DFT results

Formula  Symmetry  System  Method  Result
Ni3Ge  P6_3/mmc  uniaxial [1-100] strain of +2.4%, laterally clamped  r²SCAN+rVV10  density of states within about 0.2 eV of the Fermi level 0.658 states/eV per atom; energy relative to the unstrained cell 6.351 meV/atom; uniaxial stress, positive in tension 7.525 GPa
Sr2Ag3In  Cm  -  GGA-PBEsol  density of states within about 0.2 eV of the Fermi level 0.594 states/eV per atom; shear modulus (Hill average) 16.38 GPa; Young's modulus (Hill average) 44.08 GPa; Drude plasma energy (mean over directions) 3.496 eV; resistivity times mean free path, ρλ (mean over directions) 19.51 10⁻¹⁶ Ω m²; Poisson's ratio (Hill average) 0.345